amorphous In-Ga-Zn oxide (In:Ga:Zn = 1:4:1), O atom (bonded to 3 Ga; 2.36 Å from the defect) at an O vacancy (charge +2; the missing O was bonded to 3 Ga; nearest metals Ga at 1.7 Å, Ga at 2.3 Å, Ga at 2.3 Å, Ga at 3.4 Å and Ga at 3.6 Å)
functional: DFT (r2SCAN)
remark: not checked against measurements; a learned potential made the glass; without the cell's charged background, about 0.2 eV higher per unit of positive charge; with the core hole its sign may differ
initial-state O 1s binding energy relative to the average for oxygen in the defect-free film: 0.77 eV
ΔE_B(O 1s, initial state) with respect to the same site in the defect-free cell: 0.39 eV

amorphous InGaZnO_x (In/Ga/Zn molar ratio 1/3/2), Zn atom (bonded to 4 O; 3.92 Å from the defect) (the higher in shift of 2 such) at an O vacancy holding one H (charge +1; as H on metal; the missing O was bonded to 1 Ga and 3 Zn; nearest metals Zn at 1.9 Å, Zn at 1.9 Å, Ga at 2.4 Å, Zn at 3.0 Å and Ga at 3.4 Å)
functional: DFT (r2SCAN)
remark: not checked against measurements; a learned potential made the glass; without the cell's charged background, about 0.2 eV higher per unit of positive charge; with the core hole its sign may differ
initial-state Zn 1s binding energy relative to the average for zinc in the defect-free film: -0.15 eV
ΔE_B(Zn 1s, initial state) with respect to the same site in the defect-free cell: -0.03 eV

the reaction Si(CH3)2(CHCH2)* → Si(CH3)2* + CH2CH* on Al/Cu-terminated θ-CuAl2(101)
functional: rev-vdW-DF2
transition-state C–Si bond length for the bond being broken: 2.79 angstrom
absolute value of the transition-state imaginary frequency, frozen slab: 49 cm⁻¹
net adsorbate charge at the transition state from Bader analysis: -0.60 e
ZPE difference between transition state and initial state: -0.02 eV

low quartz (silicon(IV) oxide), O monovacancy adjacent to Zr on the Si site, total spin moment of 1 μB in the +1 charge state and 0 μB in the 0 charge state
functional: HISS + one-dimensional multiphonon theory with HSE06 coupling
remark: one charge is never the lowest (negative U); such values missed their lab check badly, and real capture can be far faster
direct NMP hole capture cross section, 300 K, charge state 0: 3.1e-21 cm²

amorphous InGaZnO_x (In/Ga/Zn molar ratio 2/1/3), O atom (bonded to 2 In and 1 Zn; 3.79 Å from the defect) at interstitial H (charge -1; as a hydroxyl; nearest metals Zn at 2.4 Å, Zn at 2.5 Å, Ga at 2.5 Å, In at 2.8 Å and Ga at 3.0 Å)
functional: HSE06 on r²SCAN geometries
remark: such values missed their lab check; a learned potential made the glass; metals trap two of the electrons, and in HSE06 such forms are almost never as stable as charge +1; includes a lasting rearrangement of the glass
¹⁷O quadrupolar coupling constant C_Q: 5.41 MHz

ordered Hf0.5Zr0.5O2 in Pc, Si on the Hf site adjacent to C on the O site, polar orthorhombic phase, Hf and Zr in alternate (001) planes, charge +1, spin 1/2, on the O site with 2 Hf and 1 Zr at a mean 2.11 Å, about C1 symmetry, nucleus: Zr with 7 O at 2.09 to 2.26 Å, 3.12 Å from the atom with the most spin
functional: DD-PBE0 on HSE06 geometries
e²qQ/h (⁹¹Zr): -38.9 MHz
Voronoi spin population of the atom: 0.010 electrons

SiH2I adsorbed on Co/Si-terminated CoSi(100) precovered with 1.3 iPr-amd per nm², 1.56 nm² cell, iPr-amd: N,N'-diisopropylacetamidinate
functional: rev-vdW-DF2
net Bader charge of the adsorbate: -0.11 e
ΔΦ (after minus before adsorption): 0.10 eV
upper end of the adsorbate's harmonic vibrational spectrum: 2087 cm⁻¹

Pd/V(110), single adatom at a close-packed step
functional: transition-state theory on PBEsol
remark: the same calculation in r2SCAN+rVV10 missed its lab check on barriers
hop frequency per pathway for crossing the descending step at 25 °C: 7e-08 s⁻¹
hop frequency per pathway for crossing the descending step at 100 °C: 0.00056 s⁻¹
hop frequency per pathway for crossing the descending step at 250 °C: 16 s⁻¹
hop frequency per pathway for crossing the descending step at 400 °C: 4600 s⁻¹

Cl_S-doped wurtzite CdS (P63mc, 6.25% of S sites, 1.2×10²¹ cm⁻³), periodically repeated neutral impurity, at the pure host's r2SCAN+rVV10 lattice constants, SOC not included
functional: HSE06 on r²SCAN geometries
remark: this method missed its lab check
rigid-band blue shift of the absorption edge of the undoped host at the same electron density: 1.634 eV
rigid-band electron optical effective mass of the undoped host at equal carrier density: 0.481 m_e
bare plasma frequency ω_p of the pristine host under rigid-band n-type doping to the same carrier density: 1.89 eV

gaseous RuH(CO)3, name: tricarbonylhydridoruthenium
functional: G0W0@ωB97X-D3(BJ)//ωB97X-D3(BJ)
remark: not checked against measurements
binding energy of occupied level 1 counted down from the HOMO, degenerate levels counted once: 8.8 eV
binding energy of occupied level 2 counted down from the HOMO, degenerate levels counted once: 9.1 eV
binding energy of occupied level 3 counted down from the HOMO, degenerate levels counted once: 9.3 eV
binding energy of occupied level 4 counted down from the HOMO, degenerate levels counted once: 9.6 eV
binding energy of occupied level 5 counted down from the HOMO, degenerate levels counted once: 9.9 eV
binding energy of occupied level 6 counted down from the HOMO, degenerate levels counted once: 10.4 eV

Ga–O bond-breaking step in the wet etching of Ga2O3 (modeled by the Ga(OH)2(H2O)-OGa(OH)2(H2O) cluster) by aqueous HO2⁻ with retention of the etchant's O–O bond, 3 extra explicit H2O, [etchant] = 1 M, incoming ligand coordinates to the metal first
functional: ωB97M-V/SMD//B3LYP-D4
remark: this method missed its lab check; the change with temperature is unreliable; the metal has fewer neighbors than in many solids, so may react far more easily than its film; the metal may hold too few waters; ωB97M-V's barriers on metals are below measured ones; forms with a further bridge, which can be much lower, were left out
ΔG‡ at 80 °C (maximum rise in G from the reactants or any prior minimum): 35.4 kJ/mol
log10 of the Eyring rate constant per bond (s⁻¹) at 80 °C and 1 M etchant: 7.6

supported Mn_4 cluster on bare ZrN(100), most stable configuration found, no reaction with the surface
functional: RPBE
remark: the same calculation in r2SCAN+rVV10 missed its lab check
cluster binding energy per atom vs. separated adatoms on the surface (positive = bound): 0.62 eV
E_b/n relative to isolated gas-phase atoms (positive = bound): 2.08 eV
splitting energy into 2-atom + 2-atom adsorbed clusters: 1.14 eV

monoclinic HfO2(-111), OH-terminated with 2.3 terminal and 2.3 bridging groups per nm², to which 0.8 HCl per nm² were added, recoil ejection of HfCl from the surface, outward momentum normal to the surface imparted to the entire HfCl moiety, attached via 6 Hf–O bonds with its Hf lying 2.41 Å beneath the topmost atom, 1.31 nm² simulation cell, 0 K
functional: r²SCAN+rVV10 on r²SCAN geometries
remark: not checked against measurements
unrelaxed binding energy of HfCl (cost of removal as a neutral unit, all atoms fixed): 21.89 eV

reaction Rh(MeCp)(chd)* + O* → Rh(chd)* + cyclo[C(CH3)(O)CHCHCHCH]* on Rh(211), chd: 1,3-cyclohexadiene
functional: harmonic transition-state theory on optB88-vdW//rev-vdW-DF2
remark: the same calculation in rev-vdW-DF2 missed its lab check on barriers; an adsorbate's ring lies on the surface, and has nearly left its metal; the barrier may be too low, as DFT didn't follow the whole path; only an estimate, as no saddle converged
lg(k_f/s⁻¹) at 200 °C, site-normalised, unit coverages: 0.3
lg(k_f/s⁻¹) at 300 °C, site-normalised, unit coverages: 2.5
lg(k_f/s⁻¹) at 400 °C, site-normalised, unit coverages: 4.1

Si0.5Ge0.5(100)(2×1) surface with one chlorine atom bonded to each end of every dimer, I atom (bonded to Ge of the surface) of reacted SiH2I2 (split into ClH2ISi (with Cl from the slab, with no bond to the surface) and I (on Ge)), 0.82 nm⁻² coverage
functional: r²SCAN on r²SCAN+rVV10 geometries
remark: one random arrangement of the alloy; other products may be lower
initial-state Bader charge of I (no core hole): -0.25 e
Bader charge of I with the core hole (hole charge included): 0.22 e
adsorbate Bader electron gain in the core-hole state (overstates charge transfer): 0.49

4H-carborundum in P63mc, F at an interstitial site adjacent to a Si-on-C antisite defect, C(h) site, total magnetization 1 μ_B (q = 0) and 0 μ_B (q = -1)
functional: DFT (r2SCAN)
remark: one charge is never the lowest (negative U); from an extrapolated curve; such barriers missed their lab check, and real ones can be far lower
classical barrier to hole trapping by the defect in charge state -1, from configuration-coordinate curves: 0.15 eV